Computed values

With DFT (r2SCAN), we obtain for NiSeO$_{3}$(100) surface [Pnma] (5.8 Å film) (remark: not the ground state) an ionization potential of 6.99 eV.